Simulation summary

formula & system & theory & remark & result \\
\hline
gas-phase dissociative attachment (e + HfCl$_3$(NCO) → NCO + HfCl$_3$⁻) & - & ωB97M-V//ωB97X-D3(BJ) & not checked against measurements & 0 K thermochemical threshold energy 4.09 eV \\
amorphous mixed oxide of indium, gallium and zinc in the atomic proportions 1:3:6 & O atom (bonded to 1 In and 3 Zn; 3.87 Å from the defect) at interstitial H (charge +1; as a hydroxyl; nearest metals Zn at 2.2 Å, Zn at 2.4 Å, Zn at 2.4 Å, Ga at 2.6 Å and Zn at 2.8 Å) & HSE06 on r²SCAN geometries & such values missed their lab check; a learned potential made the glass; includes a lasting rearrangement of the glass & ¹⁷O quadrupolar coupling constant C_Q 2.86 MHz \\
antiparallel 2L PtSe$_2$ at the AbC AcB → AbC BaC sliding midpoint & strain: -2% biaxial, stacking order: bottom → top, anions: uppercase & DFT (LDA) & not checked against measurements & stacking energy ΔE$_{stack}$ relative to the AbC AcB registry 33.43 meV per unit cell; vertical separation between the closest atomic planes of neighboring layers 2.886 Å \\
Al(CH$_3$)$_2$F(a) → Al(CH$_3$)$_2$(a) + F(a) on the Rh(211) facet & - & r²SCAN+rVV10//rev-vdW-DF2 & the same calculation in rev-vdW-DF2 missed its lab check; the barrier may be far too high, as the path may not begin at the reactant's lowest pose; the slab's lower magnetic state isn't used & activation barrier relative to the adsorbed reactant 1.41 eV; saddle-point energy with respect to the gaseous reactant -1.37 eV \\